When Si2CSn (Fmm2) (+3% biaxial strain in the (010) plane) is calculated with DFT-PBEsol, the volume is 19.3 Å3/atom.
We ran DFT (LDA) on rhombohedral Ge3S2Se3Sn2 (R3m, no. 160) (-0.75% uniaxial strain along [0001]) (remark: doubtful: it relaxed to a cell whose proportions differ from the given one's by over 8%) and found that its volume is 22.0 Å3/atom.